Formula & System & Method & Remark & Energy of the oxygen vacancy filling reaction with half a molecule of F₂ (defect charge 0 unfilled and +1 filled, Fermi level at the conduction band minimum, negative if favoured) [eV] & Energy of the oxygen vacancy filling reaction with half a molecule of F₂ (defect charge +2 unfilled and +1 filled, Fermi level at the conduction band minimum, negative if favoured) [eV] \\
\hline
F_O in low-density a-InGaZnO₄ (4.75 g/cm³) & at an O site originally bonded to Ga at 1.82 Å, In at 2.06 Å, In at 2.11 Å & HSE06 (relaxed in HSE06) & a learned potential made the glass; not checked against measurements; one site in one model & -3.84 & -4.45 \\